First-principles data

Q: What does r2SCAN give for orthorhombic VMn₂Si₆ (No. 21)?
A: The ΔEf is -0.26 eV per atom.

Task: estimate the r²SCAN+rVV10 result for monoclinic YUS₄ (No. 12).
Answer: ΔEf -1.86 eV per atom

Task: estimate the r²SCAN+U result for triclinic Ca₂CrNb₂O₈ (No. 2).
Answer: ΔEf -2.97 eV per atom

Q: What does r2SCAN give for MgAu3Al2 (P4/mmm)?
A: The ΔEf is -0.40 eV per atom.

Task: estimate the r2SCAN result for tetragonal Sr₂Ag₄Ga₃Ge (No. 115).
Answer: ΔEf -0.29 eV per atom

Q: What does r²SCAN+rVV10 give for monoclinic Na₂TlNp₃Te₆ (No. 12)?
A: The ΔEf is -1.22 eV per atom.

Q: What does r²SCAN+U give for monoclinic RbUCl₄ (No. 15)?
A: The ΔEf is -2.23 eV per atom.

Task: estimate the r²SCAN+rVV10 result for C30H34 (P-1).
Answer: ΔEf -0.07 eV per atom

Q: What does r2SCAN give for TiV(PO4)3 (R3c)?
A: The ΔEf is -2.55 eV per atom.

Task: estimate the r²SCAN+rVV10 result for triclinic Ra₂Ag₃CuSn₂S₈ (No. 1).
Answer: ΔEf -0.91 eV per atom

Q: What does r2SCAN give for monoclinic Ba₂Rh₂Sn (No. 15)?
A: The ΔEf is -0.50 eV per atom.

Task: estimate the r2SCAN result for MoMnGaC (P63mc).
Answer: ΔEf -0.14 eV per atom

Task: estimate the r2SCAN result for rhombohedral Ta₄W₃ (No. 166).
Answer: ΔEf -0.06 eV per atom

Q: What does r2SCAN give for monoclinic Na₂BiInO₄ (No. 10)?
A: The ΔEf is -1.60 eV per atom.

Q: What does r2SCAN give for cubic MnNiRhZn (No. 216)?
A: The ΔEf is -0.37 eV per atom.

Task: estimate the r2SCAN result for orthorhombic TiNbCo (No. 63).
Answer: ΔEf -0.17 eV per atom